DFT results

When the etch step (*N)2(*NH)Si(NH2) + HF(g) + HF(g) → (*N)(*NH)SiF(NH2) + *NH + HF(g) (HF breaking the Si-N back bond (to *N), with a second HF as the proton's relay) on amorphous Si$_3$N$_4$ slab bearing 4.3 NH$_2$ and 4.3 NH per square nanometer of surface (at the Si that starts bonded to N at 1.71, N at 1.71, N at 1.81 and N at 1.85 Å, whose 1.81 Å bond breaks, 1.16 nm² cell) is calculated with transition-state theory on RPBE//r2SCAN+rVV10 (remark: r2SCAN+rVV10 missed its lab check on barriers; a higher saddle may lie on the way; a proton is already shared or passed in the adsorbed state; its edge-sharing tetrahedra may be unusually reactive; one patch of a glass that a learned potential made; one site of one small amorphous model; the surface is metastable, as it has a lower form), the log10 of the rate constant of crossing the barrier in s⁻¹ (from the adsorbed state, 25 °C) is -16.4, the log10 of the rate constant of crossing the barrier in s⁻¹ (from the adsorbed state, 250 °C) is -4.0 and the log10 of the rate constant of crossing the barrier in s⁻¹ (from the adsorbed state, 600 °C) is 2.7. We ran DFT-r2SCAN on an O atom (bonded to 1 In and 2 Ga; 3.23 Å from the defect) (the lower in coupling of 2 such) at an O vacancy (charge 0; the missing O was bonded to 3 Ga; nearest metals Ga at 1.5 Å, Ga at 1.6 Å, Ga at 2.6 Å, In at 3.1 Å and Ga at 3.4 Å) in amorphous InGaO_x (In/Ga = 1/2) (remark: such values missed their lab check; a learned potential made the glass) and found that its quadrupole coupling C_Q of ¹⁷O is 4.34 MHz and its field-gradient asymmetry η is 0.67. We ran DFT-HSE06 on an O atom (bonded to 3 Al at 1.80 to 1.82 Å; 2.4 Å from the defect's centre; 3.9 Å into the amorphous Al2O3 from the other interface) at an O vacancy (charge 0; 5.1 Å into the amorphous Al2O3 from the interface) in a stack of amorphous HfO$_2$/amorphous Al$_2$O$_3$ heterostructure (remark: one small model of the interface) and found that its intrinsic-atomic-orbital (IAO) charge of O (ground state) is -0.90 e. We ran HSE06 on r2SCAN geometries on a Ga atom (bonded to 5 O; to 6 O without the defect; 2.18 Å from the defect) at an O vacancy holding one H (charge -1; as H on metal; the missing O was bonded to 1 In, 1 Ga and 2 Zn; nearest metals Zn at 1.9 Å, Zn at 2.0 Å, Ga at 2.2 Å, In at 2.2 Å and Ga at 3.4 Å) in amorphous InGaZnO_x (In/Ga/Zn molar ratio 1/4/1) (remark: such values missed their lab check; a learned potential made the glass; metals trap two of the electrons, and in HSE06 such forms are almost never as stable as charge +1; includes a lasting rearrangement of the glass) and found that its quadrupole coupling C_Q of ⁷¹Ga is 19.2 MHz. We ran ωB97M-V/C-PCM//B3LYP-D4 on the aqueous ScCl$_2$(H$_2$O)-OSc(OH)$_2$(H$_2$O) + HCl reaction (Sc–O cleavage, Sc$_2$O$_3$ cluster model) (3 further explicit waters, etchant at 1 mol/L, its parts already together, a path on which the metal first binds the new group) (remark: this method missed its lab check; includes the metal's uptake of water; the metal may hold too few waters; forms with a further bridge, which can be much lower, were left out) and found that its Gibbs energy of the reactant complex relative to the separated reactants (25 °C) is -157.4 kJ/mol, its Gibbs energy of the first transition state relative to the separated reactants (Sc-Cl forms, 25 °C) is -145.9 kJ/mol, its Gibbs energy of the intermediate relative to the separated reactants (with the bond whole and a new group other than water on the metal, 25 °C) is -198.2 kJ/mol, its Gibbs energy of the second transition state relative to the separated reactants (Sc-O breaks, 25 °C) is -127.0 kJ/mol and its Gibbs energy of the product complex relative to the separated reactants (25 °C) is -156.3 kJ/mol. When adsorbed COH on Al-terminated Ni$_2$Al$_3$(10$\bar{1}$1) is calculated with rev-vdW-DF2 (remark: this method missed its lab check), the formation energy (against CH4(g), H2O(g) and H2(g)) is 1.53 eV. We ran DFT-r2SCAN on an extra Rh atom in amorphous Al3O3N (charge +3, mean over cells' lowest sites) (remark: this method missed its lab check; a learned potential made the glass) and found that its distance from Rh to its nearest atom is 1.90 Å. When a shorted capacitor of tetragonal (P4mm) BaTiO$_3$ (001) on SrO-ended SrRuO$_3$(001) and under Ir(001) (17 cation planes thick, ending in TiO2, cubic perovskite SrRuO3 and fcc Ir strained to fit the film, abrupt single-domain model, polarized away from the top interface, reached by spontaneous reversal from the opposite polarity, at the interface that the polarization points away from) is calculated with r2SCAN+rVV10 (remark: not checked against measurements), the distance from the film's outermost cations to the electrode's first plane is 2.08 Å, the buckling of the electrode's first plane is 0.01 Å, the Bader charge of the nearer half of the electrode is 0.90 e/nm², the mean Bader charge of the film's outermost O is -1.14 e and the greatest height of the film's O beyond its outermost cations is 0.04 Å. We ran DFT-PBEsol on Mg/Nb co-substituted Pca2₁ ZrO$_2$ (Mg on 3.12% of cation sites, Nb on 6.25% of cation sites) (stress-free, one quasi-random Zr29Nb2MgO64 cell, uniform polarization reversal with oxygen crossing the cation planes, through Pbcm) (remark: not checked against measurements) and found that its switching barrier is 128.9 meV per formula unit, its energy of the reversed state relative to the start, with the dopants left in place is -1.5 meV per formula unit and its spontaneous polarization (half the charge switched along c) is 67.1 μC/cm². When an In atom (neighbours O at 2.05, 2.11, 2.12, 2.20 and 2.33 Å; nearest metal Zn at 3.03 Å; 2.74 Å from the defect) at interstitial H (charge +1; as a hydroxyl; nearest metals In at 2.6 Å, In at 2.6 Å, In at 2.7 Å, Zn at 2.8 Å and Zn at 2.9 Å) in amorphous In-Zn oxide (In:Zn = 2:1) is calculated with HSE06 ΔSCF on r2SCAN geometries (remark: not checked against measurements; a learned potential made the glass; without the cell's charged background, about 0.2 eV higher per unit of positive charge), the core-level In 3d binding-energy shift (relative to its element's mean in the defect-free film) is 0.33 eV. We ran LAK on r2SCAN geometries on an O atom (bonded to 1 In and 2 Ga; 3.25 Å from the defect) at interstitial H (charge +1; as a hydroxyl; nearest metals Ga at 2.4 Å, Ga at 2.6 Å, Ga at 2.7 Å, In at 2.8 Å and In at 2.9 Å) in amorphous InGaO_x (In/Ga = 1/5) (remark: such values missed their lab check; a learned potential made the glass) and found that its quadrupole coupling C_Q of ¹⁷O is 4.76 MHz. We ran HSE06 on r2SCAN+rVV10 geometries on Hf$_{0.75}$Zr$_{0.25}$O$_2$:Ca (6.25 cat%) in the monoclinic P21/c phase with compensating V_O on 3.12% of sites (stress-free, one quasi-random Hf23Zr7Ca2O62 cell) (remark: not checked against measurements) and found that its highest filled level relative to the polar Pca21 phase's (aligned at the anions) is 0.01 eV and its lowest empty level relative to the polar Pca21 phase's (aligned at the anions) is 0.23 eV. When Hf on La's site next to Y on La's site in hexagonal La2O3 (space group P-3m1) (in its lowest form at each charge) is calculated with DFT-HSE06 (remark: the supercell may bias an open shell's anisotropy; not checked against measurements), the transition level above the valence band top at a hydrostatic volume change of -1.5% (0/-1) is 4.933 eV, the transition level above the valence band top at a hydrostatic volume change of +1.5% (0/-1) is 4.850 eV, the transition level above the valence band top at -2% biaxial strain in the (001) plane (0/-1) is 4.986 eV, the transition level above the valence band top at -1% strain under uniaxial stress along [100] in the most favourable orientation (0/-1) is 4.867 eV and the transition level above the valence band top at +1% strain under uniaxial stress along [100] in the most favourable orientation (0/-1) is 4.855 eV. When a Rh$_{\mathrm{Si}}$ center in Si (neutral, 1 unpaired electron, 1e20 defects/cm³) is calculated with r2SCAN + T-matrix and Boltzmann transport (remark: this method missed its lab check; leaves out scattering by the defect's spin or reorientation; rough, as its electronic state depends on the k-points), the mean phonon-defect scattering rate from the mass change alone (1 THz) is 0.22 ns⁻¹, the mean phonon-defect scattering rate from the mass change alone (1.5 THz) is 1.4 ns⁻¹, the mean phonon-defect scattering rate from the mass change alone (2 THz) is 7.0 ns⁻¹, the mean phonon-defect scattering rate from the mass change alone (3 THz) is 210 ns⁻¹, the mean phonon-defect scattering rate from the mass change alone (4 THz) is 93 ns⁻¹ and the mean phonon-defect scattering rate from the mass change alone (6 THz) is 55 ns⁻¹. We ran DFT-r2SCAN on a Zn atom (bonded to 4 O at 1.90 to 2.15 Å) in amorphous In-Ga-Zn oxide (In:Ga:Zn = 2:3:1) (defect-free, quenched sample 8) (remark: such values missed their lab check; a learned potential made the glass) and found that its quadrupole coupling C_Q of ⁶⁷Zn is 31.6 MHz and its field-gradient asymmetry η is 0.70. When the reaction WF6 → WF5* + F* (dissociative adsorption) on clean Au(111) (1.16 nm² cell) is calculated with r2SCAN+rVV10, the Bader charge of the reacting Au atom at the transition state is -0.20 e, the Bader charge of the reacting W atom at the transition state is 3.03 e and the Bader charge of the reacting F atom at the transition state is -0.67 e. When the band of the Mo-Cl stretch of Cl bonded to Mo (one mode per cell) at the reacting site after the step MoO2Cl2 → MoOCl2* + O* on clean Co(0001) (0.8 nm² cell) is calculated with DFT-PBEsol (remark: such values missed their lab check in r2SCAN+rVV10; the product may have lower forms), the harmonic wavenumber is 396 cm-1. When the Hf$_{\mathrm{Al}}$-Va$_{\mathrm{Al}}$ complex in alpha-Al$_2$O$_3$ (space group R$\bar{3}$c) (charge -1, spin 1/2, about C1 symmetry) is calculated with DFT-HSE06, the net spin on all the Al atoms is -0.02 electrons, the net spin on all the Hf atoms is 0.00 electrons and the net spin on all the O atoms is 1.02 electrons. We ran r2SCAN+rVV10 on an α-In$_2$Se$_3$-type monolayer of In$_2$Se$_2$Te (Se-In-Se-In-Te from the bottom) (the polar form is the one with its fourfold metal below, uniform polarization reversal at fixed lattice, at the transition state) (remark: not checked against measurements; rough, as the gap is nearly or fully closed) and found that its shortest In-Se distance (In with 6 neighbors) is 2.63 Å, its longest In-Se distance (In with 6 neighbors) is 3.53 Å, its shortest In-Te distance (In with 6 neighbors) is 2.80 Å and its longest In-Te distance (In with 6 neighbors) is 2.87 Å. We ran PBEsol on HSE06 geometries on a Ru$_{\mathrm{Sn}}$ center in rutile SnO$_2$ (space group P4$_2$/mnm) (charge 0, spin 1, about D2h symmetry, nucleus: Ru with 6 O at 1.98 to 2.01 Å, part of the defect and with the most spin) (remark: not checked against measurements) and found that its quadrupole coupling eQVzz/h of ¹⁰¹Ru is 156 MHz. We ran r2SCAN+rVV10 on an unsupported 8-cation-layer HfO$_2$ (210) slab cleaved from the antipolar Pbca phase (indexed on a 10.0 × 5.2 × 5.0 Å cell, with 3 H2O taken up on each face per 73 Å² cell) (remark: not checked against measurements) and found that its energy relative to the bulk monoclinic (P21/c) phase and free H2O at 0 K is 218.3 meV per cation and its energy of the crystal that it was cut from relative to the bulk monoclinic (P21/c) phase is 24.0 meV per cation. When a zero-bias MIM junction of FE Hf$_{0.5}$Zr$_{0.5}$O$_2$(001) (Pca2_1) with Mo(110) on both sides (8 cation planes thick, ordered alloy, bcc Mo strained to fit the film, abrupt single-domain model, polarization counted from cubic fluorite, with 1/2 N added for each outermost cation at its top interface, polarized toward the top interface) is calculated with r2SCAN+rVV10 (remark: not checked against measurements), the out-of-plane electric field in the film (negative if it opposes the polarization) is 0.7 MV/cm. We ran optB86b-vdW on r2SCAN geometries on Os migration by the vacancy mechanism in Ti2AlN (space group P63/mmc) (on Al's site, paired with a vacancy of Al) (remark: not checked against measurements) and found that its solute-vacancy binding energy (positive if they attract) is 0.05 eV. When an O atom (bonded to 3 In and 1 Zn at 2.06 to 2.35 Å) in amorphous InGaZnO_x (In/Ga/Zn molar ratio 5/1/6) (defect-free, quenched sample 5) is calculated with DFT-r2SCAN (remark: such values missed their lab check; a learned potential made the glass), the quadrupole coupling C_Q of ¹⁷O is 3.14 MHz and the field-gradient asymmetry η is 0.42.